Calculated properties

Task: estimate the AK13 result for Ga4AlN2As3 (Imm2).
Answer: effective mass of electrons 0.12 m_e

Task: estimate the LDA result for TeI₄ (I4₁/amd) (-1.2% (001) biaxial strain).
Answer: effective mass of electrons 1.29 m_e

Q: What does WC give for LiInGeSe₄ (I4̄)?
A: The effective mass of electrons is 0.14 m_e.

Task: estimate the PBEsol+D3(BJ) result for beta-Ge₃N₄ (P6₃/m) (sheared by +2.4% between the [11̄00] and [112̄0] axes).
Answer: effective mass of electrons 0.27 m_e

Task: estimate the LAK result for BaTl₂Se₂O₈ (R3̄m).
Answer: effective mass of electrons 0.78 m_e

Q: What does rVV10 give for C₄H₁₂Br₆O₄Ta₂ (P1̄) (-4.5% (001) biaxial strain, out-of-plane dimension fixed) (remark: doubtful)?
A: The effective mass of electrons is 3.67 m_e.

Q: What does TPSS give for Ga₃Al₂P₄As (R3m) (+1.5% (0001) biaxial strain, out-of-plane dimension fixed) (remark: doubtful)?
A: The effective mass of electrons is 0.16 m_e.

Q: What does HSE06+D3(BJ) give for C₂₆H₂₆S₂ (P1̄) (P = 4 GPa) (remark: doubtful: the cell isn't fully relaxed)?
A: The effective mass of electrons is 1.97 m_e.

Q: What does MS-PBEl give for TiSnZrS₆ (P3̄1c)?
A: The effective mass of electrons is 0.74 m_e.

Task: estimate the PBEsol result for KSrGeO₃F (P6̄m2).
Answer: effective mass of electrons 0.51 m_e

Q: What does TM give for Mg₂ScVO₆ (R3)?
A: The effective mass of electrons is 3.43 m_e.

Task: estimate the GFN1-xTB (tight binding) result for Ag₂ZnCl₄ (Aem2).
Answer: effective mass of electrons 0.91 m_e

Q: What does r2SCAN+D3(BJ) give for C₆H₁₀INPbS₂ (P1̄) (remark: doubtful)?
A: The effective mass of electrons is 2.20 m_e.

Q: What does HSE06 give for Sc₂Se₂Te (Immm) (+1% (001) biaxial strain)?
A: The effective mass of electrons is 0.53 m_e.

Q: What does AM05 give for In₃GaAl₂Sb₆ (C222) (remark: doubtful: the gap is so narrow that the bands may be inverted)?
A: The effective mass of electrons is 0.02 m_e.

Q: What does rVV10 give for C6HI2N3O6 (C2) (at 1.5 GPa)?
A: The effective mass of electrons is 3.00 m_e.

Q: What does r2SCAN+D3(BJ) give for C₁₂H₁₂S₄ (P2₁/c) (P = 4 GPa)?
A: The effective mass of electrons is 5.63 m_e.

Q: What does WC give for BaZnGe₂O₆ (R3̄)?
A: The effective mass of electrons is 0.36 m_e.

Q: What does r2SCAN+D3(BJ) give for 1T-HfS₂?
A: The effective mass of electrons is 0.61 m_e.

Task: estimate the r2SCAN result for Al₄GeSb₂Se (I4̄2m).
Answer: effective mass of electrons 0.17 m_e

Task: estimate the r2SCAN+rVV10+SOC result for C₄H₆N₂S₂Pb (Pmmn) (remark: doubtful).
Answer: effective mass of electrons 0.67 m_e

Q: What does r2SCAN give for ScAgCr₂O₈ (I4̄m2)?
A: The effective mass of electrons is 1.42 m_e.

Q: What does AK13 give for Ca₂GeSb₂ (Cmc2₁) (remark: doubtful)?
A: The effective mass of electrons is 0.46 m_e.

Task: estimate the PBEsol result for La2CoAlO6 (R-3).
Answer: effective mass of electrons 1.47 m_e